Compound & Symmetry & Case & Functional & Remark & Result \\
\hline
tetragonal Na₂ZnSiSe₄(100) slab & I-4, No. 82 & - & r2SCAN meta-GGA & on (100), next to Se and Zn & barrier to splitting adsorbed H2 in r2SCAN 1.23 eV; barrier to splitting gaseous H2 in r2SCAN 1.141 eV; energy of H2's fragments side by side in r2SCAN 1.09 eV; transition-state energy for splitting H2 in r2SCAN 1.14 eV \\
Sc4SiTe3 & P2/c & (10-1) surface & r2SCAN meta-GGA & on (10−1), next to Sc and Si & barrier to splitting adsorbed H2 in r2SCAN 0.57 eV; barrier to splitting gaseous H2 in r2SCAN 0.359 eV; energy of H2's fragments side by side in r2SCAN 0.29 eV; transition-state energy for splitting H2 in r2SCAN 0.36 eV \\
cubic BaPtGe(110) slab & P2₁3, No. 198 & - & r2SCAN meta-GGA & on (110), next to Ba, Ge and Pt & barrier to splitting adsorbed H2 in r2SCAN 0.25 eV; barrier to splitting gaseous H2 in r2SCAN 0.17 eV; energy of H2's fragments side by side in r2SCAN -0.56 eV; transition-state energy for splitting H2 in r2SCAN 0.17 eV \\
MgHf3N4 & Pm-3m & (100) surface & r2SCAN meta-GGA & on the MgHfN2 side of (100), next to Hf and N & barrier to splitting adsorbed H2 in r2SCAN 0.46 eV; barrier to splitting gaseous H2 in r2SCAN 0.328 eV; energy of H2's fragments side by side in r2SCAN -0.04 eV; transition-state energy for splitting H2 in r2SCAN 0.33 eV \\
trigonal Ba₅V₅O₁₄(11-20) slab & P-3m1, No. 164 & - & r2SCAN meta-GGA & on (11−20), next to V & barrier to splitting adsorbed H2 in r2SCAN 0.39 eV; barrier to splitting gaseous H2 in r2SCAN 0.135 eV; transition-state energy for splitting H2 in r2SCAN 0.14 eV \\
orthorhombic Sr₃Mg₂In₉(123) slab & Immm, No. 71 & - & r2SCAN meta-GGA & on (123), next to In and Sr & barrier to splitting adsorbed H2 in r2SCAN 0.57 eV; barrier to splitting gaseous H2 in r2SCAN 0.458 eV; energy of H2's fragments side by side in r2SCAN -0.03 eV; transition-state energy for splitting H2 in r2SCAN 0.46 eV \\
rhombohedral Ni₄Ga₃Si(10-11) slab & R3, No. 146 & - & r2SCAN meta-GGA & on the second side of (10−11), next to Ni & barrier to splitting adsorbed H2 in r2SCAN 0.31 eV; transition-state energy for splitting H2 in r2SCAN -0.11 eV \\
tetragonal Ba₂Ti₅O₉(001) slab & P4/mmm, No. 123 & - & r2SCAN meta-GGA & on the BaO side of (001), next to Ba and O & barrier to splitting adsorbed H2 in r2SCAN 0.30 eV; barrier to splitting gaseous H2 in r2SCAN 0.206 eV; energy of H2's fragments side by side in r2SCAN 0.18 eV; transition-state energy for splitting H2 in r2SCAN 0.21 eV \\